Calculated properties

O interstitial defect in a low-density amorphous InGaZnO4 network (5.53 g cm⁻³) (averaged over sites) was studied in HSE06 (relaxed in HSE06) (remark: a learned potential made the glass; not checked against measurements; it may sooner change its charge at most sites; a lower hop is often missed), where its lowest single-hop barrier (charge 0, the O-O bond passes to another pair of O) equals 1.55 eV.